compound, case, method, remark, initial-state contribution to the Hf 4f7/2 core-level shift relative to Hf bonded to 4 Br in gas-phase HfBr4 [eV]
amorphous Si3N4 with 4.3 NH2 and 4.3 NH per nm², "Hf atom (bonded to 4 Br, and to 2 N of the surface) of intact adsorbed HfBr4, coverage 0.86 per nm²", r²SCAN ΔSCF on r²SCAN+rVV10 geometries, "not checked against measurements; one small patch, and a learned potential made the glass; the surface is metastable, as it has a lower form; at best metastable, as a reacted form is lower; less sure for a transition metal in a compound", -1.61